DFT results

Crystal	Symmetry	Case	Functional	Remark	Result	observed
wurtzite indium antimonide	-	+3.38% shear strain between [11-20] and [0001]	BLYP	-	calculated band gap 0.00 eV	unstrained InSb (sphalerite, F-43m): band gap = 0.18 eV (at Γ)
carbon diselenide	P3̄m1, #164	-	LAK	-	density of states within about 0.2 eV of the Fermi level 0.568 states/eV per atom; mean Fermi velocity 6.255 10⁵ m/s	-
MnFe₃Co₂Ni₄	Pmm2, #25	-	HSE03	-	calculated band gap 0.00 eV	-
SnSHCl	R3m, #160	-	r²SCAN+D3(BJ)	-	formation energy -0.08 eV per atom	-
Bi2Te3-type indium(III) telluride	-	at 0.5 GPa	HISS+SOC	-	density of states within about 0.2 eV of the Fermi level 0.179 states/eV per atom	-
Nb12MoW3	I4/mmm	+1% biaxial strain in the (001) plane, other dimensions held	PBEsol+DMFT	-	largest lasting moment of a d shell in the paramagnet 0.135 μB; largest instantaneous moment of a d shell 1.771 μB; mass enhancement of the quasiparticles 1.093	-
AgZn2InSe4	Pm	on the lattice of AgZn2GaSe4	HSE06	-	calculated smallest direct gap 0.677 eV	-
HfGaIr₂	Fm3̄m, #225	-	AM05	-	volume 15.4 Å³ per atom	-
BaNiO₂	P3₁21, #152	-	rigid-ion Morse (force field)	-	lowest optical phonon at the zone centre (negative if imaginary) 87.77 cm⁻¹	-
Hf₆SnBi₂	P6̄2m, #189	-	r²SCAN	-	bulk modulus 116 GPa	-
CrAu₂	I4/mmm, #139	+2.4% uniaxial strain along [001], other dimensions held	LDA (VWN)	-	density of states within about 0.4 eV of the Fermi level 0.723 states/eV per atom; largest spin moment on one atom 3.318 μB	-
diniobium carbide	P3̄m1, #164	-	HSE06	-	volume 13.9 Å³ per atom	-
Ta₃Co₂Cu	P4/mmm, #123	-	PBEsol	-	elastic constant C33 302.1 GPa; elastic constant C44 106.0 GPa; Poisson's ratio (Hill average) 0.371; longitudinal speed of sound in a polycrystal 4.631 km/s; transverse speed of sound in a polycrystal 2.100 km/s; elastic Debye temperature 292.8 K	-
Ag2SnCl6	R-3	-3% biaxial strain in the (0001) plane	rev-vdW-DF2	doubtful	hole mass (harmonic mean over directions) 1.704 m_e	-
MnRuGe	P63/mmc	-	PBEsol+DMFT	-	largest lasting moment of a d shell in the paramagnet 3.078 μB; largest instantaneous moment of a d shell 3.332 μB	-
TiSi₃VC₅	P3m1, #156	-	GAM	-	volume 11.1 Å³ per atom	-